Simulation summary

We ran RPBE//rev-vdW-DF2 on MoF on N-precovered Mo(110) (8.0 N/nm²) (in-plane cell area 1.12 nm²) (remark: the same calculation in rev-vdW-DF2 missed its lab check on clean surfaces) and found that its E_f [reference phases: Mo(s), HF(g), H2(g)] is -0.79 eV and its adsorption energy relative to that on the clean surface (positive = destabilized) is -0.44 eV. When adsorbed Ni(CH2CHCH2)(CH2CCH2) on Si-terminated NiSi2(111) is calculated with optB88-vdW//rev-vdW-DF2 (remark: the same calculation in rev-vdW-DF2 missed its lab check), the E_f [reference phases: Ni(s), CH4(g), H2(g)] is 4.81 eV. We ran optB88-vdW//rev-vdW-DF2 on adsorbed NH2 on Al-terminated Al3Ta(110) (remark: the same calculation in rev-vdW-DF2 missed its lab check) and found that its formation energy with NH3(g) and H2(g) as reference states is -1.26 eV. We ran optB88-vdW//rev-vdW-DF2 on SiH2 adsorbed on the Co(0001) surface (remark: the same calculation in rev-vdW-DF2 missed its lab check) and found that its formation energy with SiH4(g) and H2(g) as reference states is -1.17 eV. We ran HSE06 (relaxed in HSE06) on Cl on O's site in amorphous InGaZnO4 (cooled at 3 K/ps) (mean over sites, Fermi level at the conduction band minimum, against ½Cl2 and ½O2) (remark: a learned potential made the glass; not checked against measurements; some of its traps are shallow in r2SCAN, and may ionise in a larger cell) and found that its defect formation energy E^f[X^q] for q = -1 is 3.40 eV. We ran r2SCAN+rVV10//rev-vdW-DF2 on Sc(CH3CH(CH2)CH3)Cp2 adsorbed on Al/Sc-terminated Al3Sc(111) (remark: the same calculation in rev-vdW-DF2 missed its lab check; a pose with a barely broken bond is lower; some starts fell apart, so it may be short-lived) and found that its E_f [reference phases: Sc(s), CH4(g), H2(g)] is 12.22 eV. When single-atom H adsorbate on the Ir(111) facet is calculated with r2SCAN+rVV10//rev-vdW-DF2 (remark: the same calculation in rev-vdW-DF2 missed its lab check), the formation energy referenced to gas-phase H2 is -0.62 eV. When CH3C(C)CH3 adsorbed on the Rh(111) surface is calculated with RPBE//rev-vdW-DF2 (remark: the same calculation in rev-vdW-DF2 missed its lab check), the formation energy with CH4(g) and H2(g) as reference states is 3.81 eV. We ran rev-vdW-DF2 on SiHCH3 adsorbed on Co/Si-terminated CoSi2(110) (remark: this method missed its lab check) and found that its formation energy E_f with respect to gaseous CH4, SiH4 and H2 is -0.63 eV. When interstitial molecular N2 in amorphous In-Ga-Zn-O with In:Ga:Zn of 2:1:3 (at a site next to a void, relaxing in charge state 0 to molecular N2 with one N not bonded to any metal and the other bonded to Zn at 2.48 Å, Fermi level at the CBM, relative to N2 gas) is calculated with r²SCAN (remark: a learned potential made the glass; not checked against measurements; without dispersion; one site in one model), the defect formation energy E^f[X^q] for q = 0 is 1.80 eV. When adsorbed SiH2SiH2 on Si-terminated NbSi2(10-12) is calculated with optB88-vdW//rev-vdW-DF2 (remark: the same calculation in rev-vdW-DF2 missed its lab check; an adsorbate has partly split), the formation energy with SiH4(g) and H2(g) as reference states is -1.33 eV. We ran r2SCAN+rVV10//rev-vdW-DF2 on Ru(C2H5)(CO)2 adsorbed on the Ru(0001) surface (remark: the same calculation in rev-vdW-DF2 missed its lab check) and found that its formation energy w.r.t. Ru(s) + CH4(g) + H2O(g) + H2(g) is 3.87 eV. When one N atom replacing one O atom in amorphous In-Ga-Zn oxide (In:Ga:Zn atomic ratio 1:1:2) (site: O, original coordination: 2 Ga (1.84, 1.88 Å) + 1 Zn (1.97 Å), Fermi level: CBM, reference states: ½N2 and ½O2) is calculated with HISS (remark: a learned potential made the glass; not checked against measurements, and a related check on crystals missed; one site in one model), the defect formation energy E^f[X^q] for q = -1 is 3.56 eV. When interstitial H near the interface of Al2O3 on As-terminated In0.5Ga0.5As(001) (0.3 Å into the amorphous Al2O3 from interface 2, the lower As-terminated (001) face of In0.5Ga0.5As against Al2O3, bonded to 1 O at charge +1, bonded to 2 Al at charge -1, Fermi level at the VBM of In0.5Ga0.5As, against H2 molecules) is calculated with HSE (remark: one site in one model; includes a wider rearrangement of the stack; the H stays a proton, with its electrons on the stack's own atoms; not checked against measurements), the E^f (q = 0) is 0.89 eV. When interstitial O in a non-crystalline In-Ga-Zn mixed oxide (In:Ga:Zn = 4:1:1 by moles of metal) (at a site where it rests at charge 0 as a peroxide ion, with O bonded to In at 2.22 Å, In at 2.30 Å, In at 2.30 Å, and O bonded to In at 2.16 Å, In at 2.17 Å, Fermi level at the conduction band minimum, against ½O2) is calculated with DD-PBE0 (remark: a learned potential made the glass; not checked against measurements, and a related check on crystals missed; a single hole may be bound too weakly; one site in one model; includes a lasting rearrangement of the glass), the defect formation energy E^f[X^q] for q = -1 is 0.18 eV. We ran rev-vdW-DF2 on Ti(N(CH3)2)2Cl adsorbed on Al-terminated γ-TiAl(110) (remark: this method missed its lab check) and found that its formation energy w.r.t. Ti(s) + CH4(g) + NH3(g) + HCl(g) + H2(g) is -0.69 eV. When adsorbed CH2CNCH2 on Al-terminated RuAl(100) is calculated with RPBE//rev-vdW-DF2 (remark: the same calculation in rev-vdW-DF2 missed its lab check), the formation energy E_f with respect to gaseous CH4, NH3 and H2 is 4.20 eV. We ran HSE on interstitial H near the interface of amorphous Al2O3 on β-Ga2O3(-201) (0.0 Å into the β-Ga2O3 from interface 2, bonded to 1 O at charge +1, bonded to 1 Ga at charge -1, Fermi level at the VBM of β-Ga2O3, against H2 molecules) (remark: one site in one model; not checked against measurements) and found that its E^f (q = +1) is -3.54 eV. We ran RPBE//rev-vdW-DF2 on the Ti(HCl)(NH) adsorbate on the N/Ti-terminated TiN(100) facet (remark: the same calculation in rev-vdW-DF2 missed its lab check) and found that its formation energy w.r.t. Ti(s) + HCl(g) + NH3(g) + H2(g) is 1.03 eV. When the CH3O adsorbate on the Al/Ir-terminated IrAl(110) facet is calculated with r2SCAN+rVV10//rev-vdW-DF2 (remark: the same calculation in rev-vdW-DF2 missed its lab check), the formation energy E_f with respect to gaseous CH4, H2O and H2 is 0.34 eV. We ran HSE on the N_O defect in a-In-Ga-O (In/Ga = 2/1) (O site with Ga–O = 1.83 Å and In–O = 2.11, 2.19 Å before defect formation, EF = E_CBM, chemical potentials from ½N2 and ½O2) (remark: a learned potential made the glass; not checked against measurements, and a related check on crystals missed; one site in one model) and found that its defect formation energy E^f[X^q] for q = +1 is 5.54 eV and its defect formation energy E^f[X^q] for q = -1 is 4.27 eV. We ran rev-vdW-DF2 on SiHN(CH3)2/TiSi(210) (Si termination, lattice parameters b < c < a) (remark: this method missed its lab check) and found that its E_f (vs. CH4(g), NH3(g), SiH4(g), H2(g)) is 0.32 eV. When CHCHCHCCH adsorbed on Ni/Si-terminated NiSi(010) (axes b < a < c) is calculated with r2SCAN+rVV10//rev-vdW-DF2 (remark: the same calculation in rev-vdW-DF2 missed its lab check), the formation energy with CH4(g) and H2(g) as reference states is 5.57 eV. We ran rev-vdW-DF2 on CHCHCHCHCHC adsorbed on the Ni(111) surface (remark: this method missed its lab check) and found that its formation energy with CH4(g) and H2(g) as reference states is 5.97 eV. When Ta(NH)F4 adsorbed on the N-terminated (10-11) surface of ε-TaN is calculated with optB88-vdW//rev-vdW-DF2 (remark: the same calculation in rev-vdW-DF2 missed its lab check; some starts fell apart, so it may be short-lived), the formation energy w.r.t. Ta(s) + HF(g) + NH3(g) + H2(g) is -9.04 eV. When O at an interstitial site in amorphous Ga-Zn oxide (Ga:Zn = 5:1 at. ratio) (at a site where it rests at charge 0 as a peroxide ion, with O bonded to Ga at 1.82 Å, and O bonded to Zn at 1.92 Å, Ga at 1.92 Å, Fermi level at the conduction band minimum, against ½O2) is calculated with HSE (remark: a learned potential made the glass; not checked against measurements, and a related check on crystals missed; a single hole may be bound too weakly; one site in one model), the defect formation energy E^f[X^q] for q = -1 is -0.19 eV. We ran rev-vdW-DF2 on Zn(C2H5) adsorbed on the W(110) surface (remark: this method missed its lab check) and found that its E_f [reference phases: Zn(s), CH4(g), H2(g)] is 0.71 eV. When Pt(CH3C(O)CHC(CH2)O)(acac) adsorbed on Si-terminated PtSi(011) (axes b < a < c) (acac: acetylacetonate) is calculated with RPBE//rev-vdW-DF2 (remark: the same calculation in rev-vdW-DF2 missed its lab check), the formation energy w.r.t. Pt(s) + CH4(g) + H2O(g) + H2(g) is 11.52 eV. When F on O's site in amorphous In-Ga-Zn oxide (In:Ga:Zn = 2:1:1) (at an O site originally bonded to Ga at 1.86 Å, Ga at 1.90 Å, In at 2.05 Å, Fermi level at the conduction band minimum, against ½F2 and ½O2) is calculated with DD-PBE0 (remark: a learned potential made the glass; not checked against measurements; one site in one model), the defect formation energy E^f[X^q] for q = +1 is -0.58 eV. When F at an interstitial site in amorphous In-Ga oxide (In:Ga = 3:1 at. ratio) (fluoride site at q = -1, bond lengths F–Ga 1.95 Å and F–In 2.33 Å, EF at the CBM, referenced to ½F2) is calculated with HISS (remark: a learned potential made the glass; not checked against measurements; one site in one model), the defect formation energy E^f[X^q] for q = -1 is -3.05 eV. We ran HSE06 (relaxed in HSE06) on interstitial Cl in a non-crystalline In-Ga-Zn mixed oxide (In:Ga:Zn = 3:2:1 by moles of metal) (site where it relaxes to chloride at q = -1, with a Cl–Zn bond of 2.29 Å and a Cl–Ga bond of 2.57 Å, Fermi level at the CBM, referenced to ½Cl2) (remark: a learned potential made the glass; not checked against measurements; one site in one model) and found that its defect formation energy E^f[X^q] for q = -1 is 0.18 eV. When one Cl atom replacing one O atom in amorphous In-Ga-Zn oxide (In:Ga:Zn atomic ratio 2:2:1) (on a threefold O site with In neighbors at 2.04, 2.06 and 2.07 Å in the pristine host, Fermi energy at the conduction band edge, with respect to ½Cl2 and ½O2) is calculated with r²SCAN (remark: a learned potential made the glass; not checked against measurements; one site in one model), the defect formation energy E^f[X^q] for q = +1 is 2.36 eV and the defect formation energy E^f[X^q] for q = -1 is 4.31 eV.